Calculated properties

Within r2SCAN-L, tetragonal LuO8Si2Ta (I-4, tetragonal) (remark: doubtful) is found to have an effective mass of electrons of 5.38 mₑ.